Simulation summary

## MgSiO$_{3}$ post-perovskite (Cmcm), at 3 GPa
HSE06 results
maximum first-shell O–neighbour separation r$_{max}$: 1.795 angstrom
change in cell volume: -1.287 %

## Sr2Nb2O7 (Cmc21)
r²SCAN results
maximum first-shell O–neighbour separation r$_{max}$: 2.276 angstrom

## C$_{5}$H$_{6}$N$_{2}$O$_{4}$ (P-1), +1% biaxial strain in the (010) plane
HSE06+D3 results
maximum first-shell O–neighbour separation r$_{max}$: 1.261 angstrom

## C$_{12}$H$_{10}$Cl$_{2}$ZnN$_{2}$O$_{4}$ (P-1), +3% uniaxial strain along [100]
HSE06+D3 results
maximum first-shell O–neighbour separation r$_{max}$: 1.235 angstrom
⟨ε$_{⊥}$⟩: -0.630 %

## RbKC$_{2}$O$_{2}$ (Cmcm), +1.5% uniaxial strain along [010]
HSE06 results
maximum first-shell O–neighbour separation r$_{max}$: 1.301 angstrom
⟨ε$_{⊥}$⟩: -0.157 %

## Sc$_{2}$O$_{3}$ (Pbca)
HSE06 results
maximum first-shell O–neighbour separation r$_{max}$: 2.207 angstrom

## AuCuO (P21/m), -1% biaxial strain in the (100) plane
HSE06 results
maximum first-shell O–neighbour separation r$_{max}$: 2.057 angstrom

## C$_{7}$H$_{3}$ClN$_{2}$O$_{2}$ (P-1), -1.6% uniaxial strain along [010]
HSE06+D3 results
maximum first-shell O–neighbour separation r$_{max}$: 1.222 angstrom

## C10H10O2S2 (C2/c), +0.75% biaxial strain in the (010) plane
HSE06+D3 results
maximum first-shell O–neighbour separation r$_{max}$: 1.420 angstrom
(010) out-of-plane strain: -0.421 %

## C$_{6}$H$_{4}$F$_{8}$N$_{2}$O$_{6}$ (P-1), -1% uniaxial strain along [100]
HSE06+D3 results
maximum first-shell O–neighbour separation r$_{max}$: 1.424 angstrom

## brannerite-type ZnV2O6 (C2/m), +1% uniaxial strain along [001]
r²SCAN results
maximum first-shell O–neighbour separation r$_{max}$: 1.841 angstrom
⟨ε$_{⊥}$⟩: -0.099 %

## PbTi$_{3}$O$_{7}$ (P2$_{1}$/m), -3% uniaxial strain along [100]
r²SCAN results
maximum first-shell O–neighbour separation r$_{max}$: 2.221 angstrom
⟨ε$_{⊥}$⟩: 0.784 %

## LaSc$_{3}$O$_{6}$ (Imm2), +0.5% biaxial strain in the (010) plane
r²SCAN results
maximum first-shell O–neighbour separation r$_{max}$: 2.232 angstrom
(010) out-of-plane strain: -0.444 %

## C12H8O4S4 (C2221), +2.4% biaxial strain in the (001) plane
r²SCAN+D3(BJ) results
maximum first-shell O–neighbour separation r$_{max}$: 1.450 angstrom
(001) out-of-plane strain: -0.983 %

## Bi$_{2}$WO$_{6}$ (Aea2), +1% biaxial strain in the (100) plane
HSE06 results
maximum first-shell O–neighbour separation r$_{max}$: 2.813 angstrom
(100) out-of-plane strain: -0.422 %

## P$_{4}$SeO$_{7}$ (P-1)
rev-vdW-DF2 results
maximum first-shell O–neighbour separation r$_{max}$: 1.713 angstrom